Simulation summary

step in which adsorbed NH₃ and adsorbed O react to give adsorbed NH₂ and adsorbed OH on Mo(321) / rev-vdW-DF2 (remark: this method missed its lab check; a lower minimum lies just before the saddle) / barrier height from the separately adsorbed reactants 0.64 eV
step in which adsorbed CH₃C(C)C(CH)(CH₃)O and adsorbed O react to give adsorbed CH₃C(C)C(C)(CH₃)O and adsorbed OH on Ru(0001) / r2SCAN+rVV10//rev-vdW-DF2 (remark: the same calculation in rev-vdW-DF2 missed its lab check) / barrier height from the separately adsorbed reactants 1.54 eV
NH₃ + F → NH₂ + HF reaction with all species adsorbed on Al/Rh-terminated RhAl(110) / r2SCAN+rVV10//rev-vdW-DF2 (remark: the same calculation in rev-vdW-DF2 missed its lab check; a lower minimum lies just before the saddle) / barrier height from the separately adsorbed reactants 1.12 eV
reaction RhCp(CO)2* + O* → Rh(CO)2* + cyclo[CH(O)CHCHCHCH]* on Rh(111) precovered with 10.2 O per nm², 1.57 nm² cell / r2SCAN+rVV10//rev-vdW-DF2 (remark: the same calculation in rev-vdW-DF2 missed its lab check on clean surfaces' barriers; the barrier may be far too high, as the path may not begin at the reactant's lowest pose; the layer rearranges into a higher form than its reference, and a lower one may exist; the barrier may be too low, as DFT didn't follow the whole path; only an estimate, as no saddle converged; the slab's lower magnetic state isn't used) / barrier height from the separately adsorbed reactants 3.44 eV
conversion of ZnI* + H* to Zn* + HI* over the copper (111) surface / RPBE//rev-vdW-DF2 (remark: a lower minimum lies just before the saddle; only an estimate, as no saddle converged) / barrier height from the separately adsorbed reactants 1.75 eV
the reaction Ti(N(CH3)2)2Cl2* + H* → Ti(N(CH3)2)2Cl* + HCl* on Al-terminated Al3Ti(110) / RPBE//rev-vdW-DF2 / barrier height from the separately adsorbed reactants 1.59 eV
step in which adsorbed CH₂C(O)O and adsorbed O react to give adsorbed CHC(O)O and adsorbed OH on Ir(211) / r2SCAN+rVV10//rev-vdW-DF2 (remark: the same calculation in rev-vdW-DF2 missed its lab check) / barrier height from the separately adsorbed reactants 1.84 eV
reaction Ti(CH3CH(CH2)CH3)Br3* + H* → TiBr3* + CH3CH(CH3)CH3* on Al-terminated γ-TiAl(110) / rev-vdW-DF2 (remark: this method missed its lab check; a much lower path may exist) / barrier height from the separately adsorbed reactants 1.29 eV